Computed values

crystal; space group; functional; remark; average DOS within approximately ±0.4 eV of the Fermi level [states/eV per atom]
ScZrSi; P4/nmm, tetragonal; HISS; -; 0.444
Sr2PtCd3Al4; P-4m2; GGA-PBEsol; doubtful; 0.444